an As dangling bond (backed by one As, one Ga and one In) with added F near the interface of Al2O3 on As-terminated In0.5Ga0.5As(001), 1.3 Å into the In0.5Ga0.5As from interface 2, the lower As-terminated (001) face of In0.5Ga0.5As against Al2O3; HISS (remark: one site in one model; shallow levels aren't counted; a lower structure may be missing; the passivant doesn't stay bonded at the defect; the defect moves or rebonds away from this site); stable charge with the Fermi level at the VBM of In0.5Ga0.5As -1 e; stable charge with the Fermi level at the CBM of In0.5Ga0.5As -2 e